crystal & space group & case & method & result \\
\hline
KRb3I4 & Cmmm & (001) plane strained biaxially by -3%, remaining dimensions unchanged & DFT-r2SCAN & mean distance to the nearest neighbour 3.538 Å; shortest distance from K to its first shell of neighbours 3.492 Å; longest distance from K to its first shell of neighbours 3.553 Å \\
Hg2SeTe & P3m1 & lattice parameters set to Cd2SeTe values & DFT-r2SCAN & mean distance to the nearest neighbour 2.723 Å; mean distance from the Hg site to its 4 nearest neighbours 2.751 Å \\
AgSrSi3 & I4mm & (110) plane strained biaxially by +2.4%, remaining dimensions unchanged & DFT-r2SCAN & mean distance to the nearest neighbour 2.723 Å; shortest distance from Ag to its first shell of neighbours 2.606 Å; longest distance from Ag to its first shell of neighbours 2.628 Å \\
InZn3 & I4/mmm & lattice parameters set to Pd3In values & DFT-r2SCAN & mean distance to the nearest neighbour 2.780 Å; mean distance from the Zn site to its 12 nearest neighbours 2.829 Å \\
Fe2O5 & C2/m & lattice parameters set to Ru2O5 values & DFT-PBEsol & mean distance to the nearest neighbour 1.843 Å; mean distance from the Fe site to its 6 nearest neighbours 1.911 Å \\
ZnV2Zr3 & P4/mmm & lattice parameters set to Zr3Ti2Zn values & DFT-r2SCAN & mean distance to the nearest neighbour 2.982 Å; mean distance from the V site to its 12 nearest neighbours 3.013 Å \\
PtSnZrS6 & P3m1 & strained +2.25% in shear between [11-20] and [1-100] & r2SCAN+D3(BJ) & mean distance to the nearest neighbour 2.494 Å; shortest distance from Zr to its first shell of neighbours 2.543 Å; longest distance from Zr to its first shell of neighbours 2.562 Å \\
InZr3 & P63/mmc & lattice parameters set to Ti3In values & DFT-r2SCAN & mean distance to the nearest neighbour 2.909 Å; mean distance from the Zr site to its 12 nearest neighbours 2.943 Å \\
Al4SiGe3P4 & Cm & (001) plane strained biaxially by +2%, remaining dimensions unchanged & DFT-r2SCAN & mean distance to the nearest neighbour 2.406 Å; shortest distance from Al to its first shell of neighbours 2.400 Å; longest distance from Al to its first shell of neighbours 2.548 Å \\
CdPbS2 & P3m1 & lattice parameters set to PbCdSe2 values & r2SCAN+rVV10 & mean distance to the nearest neighbour 2.669 Å; mean distance from the S site to its first shell of neighbours 2.791 Å \\
Pt3TiZr2GeSi2 & Imm2 & strained +0.75% in shear between [010] and [001] & DFT-r2SCAN & mean distance to the nearest neighbour 2.566 Å; shortest distance from Ti to its first shell of neighbours 2.546 Å; longest distance from Ti to its first shell of neighbours 2.553 Å \\
RuTi3 & Immm & (001) plane strained biaxially by +2%, remaining dimensions unchanged & DFT-r2SCAN & mean distance to the nearest neighbour 2.631 Å; shortest distance from Ti to its first shell of neighbours 2.581 Å; longest distance from Ti to its first shell of neighbours 3.367 Å \\
ZrHfCa2As4 & P2/m & lattice parameters set to Ca2HfZrP4 values & DFT-r2SCAN & mean distance to the nearest neighbour 2.724 Å; mean distance from the As site to its 6 nearest neighbours 2.768 Å \\
Nb3Ta2CN4 & P3m1 & lattice parameters set to Ta2W3CN4 values & DFT-r2SCAN & mean distance to the nearest neighbour 2.188 Å; mean distance from the Nb site to its 6 nearest neighbours 2.211 Å \\
Ba4SbP & P4/mmm & lattice parameters set to Ba4AsP values & DFT-r2SCAN & mean distance to the nearest neighbour 3.299 Å; mean distance from the Sb site to its 8 nearest neighbours 3.465 Å \\
Cs2Sr2PBi & P4mm & (100) plane strained biaxially by +3%, remaining dimensions unchanged & DFT-r2SCAN & mean distance to the nearest neighbour 3.444 Å; shortest distance from Cs to its first shell of neighbours 3.858 Å; longest distance from Cs to its first shell of neighbours 4.835 Å \\